Calculated properties

La_Hf–V_O complex at the 180° (100) domain wall in orthorhombic Pca2_1 HfO2 (with the tetragonal pattern kept and the polar layers in register, charge +1, defect at (0, 0, 0) and (0.25, -0.25, 0.25) of the non-polar parent's cell, 3-fold O site, one defect per 51 Å² of wall) was studied in HSE06 on r2SCAN+rVV10 geometries (remark: not checked against measurements; the defect changes its form as the wall passes; the defect's form is only metastable; uncorrected for its images' field, which can attract the wall), where its size of its energy difference between the two domains equals 0.425 eV.
Y_Zr–V_O complex at the 180° (100) domain wall in orthorhombic Pca2_1 ZrO2 (with the tetragonal pattern reversed and the polar layers in register, charge +1, defect at (0, 0, 0) and (-0.25, -0.25, 0.25) of the non-polar parent's cell, 3-fold O site, one defect per 51 Å² of wall) was studied in PBEsol on r2SCAN+rVV10 geometries (remark: not checked against measurements; uncorrected for its images' field, which can attract the wall), where its size of its energy difference between the two domains equals 0.005 eV.
Within PBEsol on r2SCAN+rVV10 geometries, Al_Hf–V_O complex at the 180° (010) domain wall in orthorhombic Pca2_1 HfO2 (with the tetragonal pattern kept and the polar layers in register, charge +1, defect at (0, 0, 0) and (-0.25, -0.25, -0.25) of the non-polar parent's cell, 3-fold O site, one defect per 53 Å² of wall) (remark: not checked against measurements; the defect partly reverses its neighbours; uncorrected for its images' field, which can attract the wall) is found to have a size of its energy difference between the two domains of 0.680 eV.
Within r2SCAN+rVV10, V_O at the 180° (100) DW in polar o-phase HfO2 (Pca2_1) (with the tetragonal pattern kept and the polar layers in register, charge 0, defect at (0.25, 0.25, 0.25) of the non-polar parent's cell, 4-fold O site, one defect per 51 Å² of wall) (remark: not checked against measurements) is found to have a size of its energy difference between the two domains of 0.003 eV.
Y in place of Hf at the head-to-tail 90° domain wall on (011) in polar orthorhombic (Pca21) HfO2 (a twin that exchanges b and c, by the operation (a,c,b), charge -1, defect at (0.5, 0.5, 0) of the non-polar parent's cell, one defect per 74 Å² of wall) was studied in PBEsol on r2SCAN+rVV10 geometries (remark: not checked against measurements; the periodic cell distorts the wall's potential step; uncorrected for its images' field, which can attract the wall), where its size of its energy difference between the two domains equals 0.022 eV.
V_O at the 180° (100) DW in polar o-phase Hf0.5Zr0.5O2 (Pca2_1) (with the tetragonal pattern reversed and the polar layers in register, cations ordered in planes that alternate along c, charge 0, defect at (0.25, 0.75, 0.25) of the non-polar parent's cell, 3-fold O site, one defect per 51 Å² of wall) was studied in PBEsol on r2SCAN+rVV10 geometries (remark: not checked against measurements; the two domains differ here, though by symmetry they shouldn't), where its size of its energy difference between the two domains equals 0.053 eV.
Al in place of Hf paired with a vacancy of O at the 180° domain wall on (100) in polar orthorhombic (Pca21) Hf0.5Zr0.5O2 (with the tetragonal pattern reversed and the polar layers in register, cations ordered in planes that alternate along c, charge +1, defect at (0, 0, 0) and (0.25, -0.25, -0.25) of the non-polar parent's cell, 3-fold O site, one defect per 51 Å² of wall) was studied in r2SCAN on r2SCAN+rVV10 geometries (remark: not checked against measurements; the defect partly reverses its neighbours; the defect changes its form as the wall passes; uncorrected for its images' field, which can attract the wall), where its size of its energy difference between the two domains equals 0.559 eV.
Within r2SCAN on r2SCAN+rVV10 geometries, N in place of O at the 180° domain wall on (010) in polar orthorhombic (Pca21) HfO2 (with the tetragonal pattern kept and the polar layers in register, charge -1, defect at (0.25, 0.75, 0.25) of the non-polar parent's cell, 3-fold O site, one defect per 53 Å² of wall) (remark: not checked against measurements; uncorrected for its images' field, which can attract the wall) is found to have a size of its energy difference between the two domains of 0.001 eV.
Within r2SCAN+rVV10, Y_Hf–V_O complex at the 180° (100) domain wall in orthorhombic Pca2_1 Hf0.5Zr0.5O2 (with the tetragonal pattern reversed and the polar layers in register, cations ordered in planes that alternate along c, charge +1, defect at (0, 0, 0) and (0.25, -0.25, 0.25) of the non-polar parent's cell, 3-fold O site, one defect per 51 Å² of wall) (remark: not checked against measurements; uncorrected for its images' field, which can attract the wall) is found to have a size of its energy difference between the two domains of 0.008 eV.
La in place of Hf at the 180° domain wall on (100) in polar orthorhombic (Pca21) Hf0.5Zr0.5O2 (with the tetragonal pattern kept and the polar layers in register, cations ordered in planes that alternate along c, charge -1, defect at (0, 0, 0) of the non-polar parent's cell, one defect per 51 Å² of wall) was studied in LDA on r2SCAN+rVV10 geometries (remark: not checked against measurements; uncorrected for its images' field, which can attract the wall), where its size of its energy difference between the two domains equals 0.028 eV.
a substitutional Gd atom occupying the Hf site at the (011) wall between head-to-tail 90° domains in polar orthorhombic HfO2 (Pca21) (a twin that exchanges b and c, by the operation (a,c,b), charge -1, defect at (0.5, 0.5, 0) of the non-polar parent's cell, one defect per 74 Å² of wall) was studied in r2SCAN on r2SCAN+rVV10 geometries (remark: not checked against measurements; the two domains differ here, though by symmetry they shouldn't; the periodic cell distorts the wall's potential step; uncorrected for its images' field, which can attract the wall), where its size of its energy difference between the two domains equals 0.034 eV.